DFT results

[LAK] B2PSb [R3m], (11-20) surface, 3.5 Å film: VBM depth below vacuum = 5.55 eV
[r2SCAN+D4] tetragonal K2Rb2OBr2 (001) [#139], 8.6 Å thick: VBM depth below vacuum = 2.49 eV
[PBEsol] Ga4AlN2P3, (11-20) film, about 7 Å thick (on the ordered crystal's own axes), with Sb for the outermost P: VBM depth below vacuum = 5.08 eV
[PBEsol] Tb2O2Te [I4/mmm], (101) surface, 3.7 Å film: VBM depth below vacuum = 3.14 eV
[r2SCAN] vacancy-ordered double perovskite HfRb2Cl6 (111) [#225], 11.7 Å thick: VBM depth below vacuum = 7.24 eV
[r2SCAN] RbAgF2 [R-3m], (10-10) surface, 5.9 Å film: VBM depth below vacuum = 5.11 eV
[rMS-RPBEl] trigonal Sc2S3 [#164], 2D slab, thickness of 3 layers: VBM depth below vacuum = 6.96 eV
[r2SCAN+D4+SOC] orthorhombic In3P2As (100) [#31], 4.2 Å thick: VBM depth below vacuum = 5.52 eV
[HSE06] orthorhombic TlLu2F7 (100) [#65], 13.7 Å thick: VBM depth below vacuum = 8.56 eV
[LDA] MgC2 [P42/mnm], (110) surface, 11.1 Å film: VBM depth below vacuum = 6.55 eV
[HISS] ZrS2Br2, 2D slab: VBM depth below vacuum = 7.20 eV
[PBEsol] tetragonal CrCs4Te4 (110) [#121], 21.2 Å thick: VBM depth below vacuum = 3.43 eV